HfPtGe (space group Pnma), (001) surface, 15.3 Å film by mBEEF => work function 4.33 eV
RuIr$_{3}$(1 1 0) slab (space group P4/mmm), 5.7-Å-thick slab by HSE06 => work function 5.27 eV
Ag$_{7}$In$_{3}$(1 0 0) slab (space group C2/m), 14.6-Å-thick slab by PBEsol => work function 4.24 eV
ScPo (space group P63/mmc), (11-20) surface, 6.0 Å film by LDA => work function 3.53 eV
CaCuSn(1 0 0) slab (space group P4/nmm), 6.7-Å-thick slab by SOGGA => work function 3.53 eV
Rh2Ga5 (space group C2/c), (001) surface, 10.7 Å film by BEEF-vdW => work function 4.33 eV
Sr$_{2}$LaTe$_{3}$, (11$\bar{2}$0)-oriented slab, ~9 Å thick ({110} of the parent cubic lattice), outermost Sr replaced by Ca by r2SCAN => work function 2.96 eV
RuPd$_{2}$NiGe$_{2}$(0 0 1) slab (space group P4$_{2}$/nmc), 19.1-Å-thick slab by LDA => work function 4.97 eV